Calculated properties

HSE06+D3(BJ) run on rhombohedral Zr3TiSe8 in R-3m, In substituting for Zr, 1 in 6 finished: substitution energy = 4.11 eV
MACE-MPA-0 (machine-learned potential) run on tetragonal NiZrP2 in P4/nmm, B substituting for P (8-fold site), 1 in 16 finished: substitution energy = 1.55 eV
r2SCAN meta-GGA run on hexagonal BaCaAs2 in P-6m2, Si substituting for As, 1 in 16 finished: substitution energy = 2.17 eV
HSE06 hybrid DFT run on monoclinic CaY2ZrP4 in P2/m, Ti substituting for Zr, 1 in 4 (remark: doubtful: it includes the strain energy of another functional's geometry) finished: substitution energy = 1.40 eV
DFT (PBEsol) run on L12 Mn3Ge in Pm-3m, Cd substituting for Mn, 1 in 24 finished: substitution energy = 1.53 eV
DFT (PBEsol) run on cubic perovskite KCuF3, Li substituting for Cu, 1 in 7 finished: substitution energy = -2.84 eV
optB88-vdW run on orthorhombic ZrPd3Ge2 in Pmc2_1, Na substituting for Zr, 1 in 4 (remark: doubtful: it includes the strain energy of another functional's geometry) finished: substitution energy = 1.23 eV
HSE06 hybrid DFT run on TiPt4Ni3Si8 in Pm, Co substituting for Pt (site 2 of 4), 1 in 8 (remark: doubtful: it includes the strain energy of another functional's geometry) finished: substitution energy = 1.23 eV
DFT (PBEsol) run on tetragonal La2IrPt3Si4 in P-4m2, Ga substituting for Pt (4-fold site), 1 in 12 finished: substitution energy = 1.41 eV
r2SCAN meta-GGA run on monoclinic Ba2Cd2As3 in C2/m, Al substituting for Cd (site 2 of 2), 1 in 12 finished: substitution energy = 0.15 eV
MACE-MPA-0 (machine-learned potential) run on monoclinic PtSeTe in C2/m, Ga substituting for Pt (next to 6 Se), 1 in 12 (remark: doubtful: it includes the strain energy of another functional's geometry) finished: substitution energy = -0.02 eV
DFT-LDA run on Chevrel-phase Mo6BiSe8, P substituting for Se (4-fold site), 1 in 16 (remark: doubtful: it includes the strain energy of another functional's geometry) finished: substitution energy = 0.73 eV
rVV10 run on ZrTe3 in P21/m, Se substituting for Te (site 3 of 3), 1 in 24 finished: substitution energy = -0.29 eV
mBEEF run on hexagonal GeSb4Te7 in P-3m1, Mg substituting for Sb (site 1 of 2), 1 in 16 (remark: doubtful: it includes the strain energy of another functional's geometry) finished: substitution energy = -1.34 eV
rev-vdW-DF2 run on orthorhombic TaW3S8 in Imm2, As substituting for S (site 4 of 4), 1 in 16 (remark: doubtful: it includes the strain energy of another functional's geometry) finished: substitution energy = 2.43 eV
DFT (PBEsol) run on hexagonal RbZnP in P-6m2, Ge substituting for P, 1 in 12 (remark: doubtful) finished: substitution energy = 1.58 eV
PET-MAD-S 1.6 (machine-learned potential) run on orthorhombic BaYAgTe3 in Cmcm, As substituting for Te (3-fold site), 1 in 18 finished: substitution energy = 1.32 eV
r2SCAN+D4 run on BaH5O3Br in P4/nmm, Te substituting for Br, 1 in 4 finished: substitution energy = 3.46 eV
r2SCAN+D3(BJ) run on orthorhombic CuGeO3, Zn substituting for Ge, 1 in 8 (remark: not the ground state) finished: substitution energy = 2.68 eV
HSE06 hybrid DFT run on stannite Cu2CdGeSe4 in I-42m, Ta substituting for Cd, 1 in 4 finished: substitution energy = 1.84 eV
r2SCAN+rVV10 run on rhombohedral Cu3VS3Se in R3m, Sb substituting for S, 1 in 12 (remark: doubtful: it includes the strain energy of another functional's geometry) finished: substitution energy = 2.53 eV
PET-OMat-S (machine-learned potential) run on trigonal HfTi3C2As2 in P3m1, Ta substituting for Ti (site 1 of 3), 1 in 12 finished: substitution energy = 0.34 eV
DFT (PBEsol) run on Fe3Pt in R-3m, Ag substituting for Pt, 1 in 8 finished: substitution energy = 1.48 eV
SOGGA run on trigonal Bi4As2S3 in P-3m1, Se substituting for S (3-fold site), 1 in 12 (remark: doubtful: it includes the strain energy of another functional's geometry) finished: substitution energy = -0.06 eV
DFT (PBEsol) run on monoclinic CdGa4O7 in C2/c, Hg substituting for Ga (site 2 of 2), 1 in 8 finished: substitution energy = 5.83 eV
DFT (PBEsol) run on tetragonal TiNbAl2 in I-4m2, Sn substituting for Al (site 1 of 2), 1 in 18 finished: substitution energy = 0.20 eV
HSE06 hybrid DFT run on δ1-MoN, Na substituting for Mo, 1 in 27 (remark: doubtful) finished: substitution energy = -0.98 eV
r2SCAN meta-GGA run on cubic In3GaBi4 in P-43m, Si substituting for Ga, 1 in 4 finished: substitution energy = 1.07 eV
optB86b-vdW run on tetragonal TaIr in I4_1/amd, Ti substituting for Ta, 1 in 18 (remark: doubtful: it includes the strain energy of another functional's geometry) finished: substitution energy = -0.57 eV
r2SCAN+SOC run on orthorhombic YAu3 in Pmmn, Zn substituting for Au (site 1 of 2), 1 in 24 (remark: doubtful: it includes the strain energy of another functional's geometry) finished: substitution energy = 0.32 eV
mBEEF run on tetragonal Zr2Pd9Zn in P4/mmm, Ta substituting for Zr, 1 in 4 (remark: doubtful: it includes the strain energy of another functional's geometry) finished: substitution energy = 1.30 eV
r2SCAN meta-GGA run on tetragonal MgTaNi2 in P4/mmm, Nb substituting for Ta, 1 in 8 finished: substitution energy = 0.24 eV